DFT results

With PBEsol, we obtain for UPdSn (space group P6/mmm) a wavenumber of the lowest-lying optical phonon at the Brillouin zone centre (negative if imaginary) of 73.77 1/cm.